DFT results

- Y₂AgSi [Amm2, no. 38]: HSE06 lowest optical phonon frequency at Γ (imaginary shown as negative) 110.1 cm⁻¹